* Sc2WO6 in P321: HSE06 calculated direct gap E_g^dir 4.67 eV, calculated band gap with SOC 4.49 eV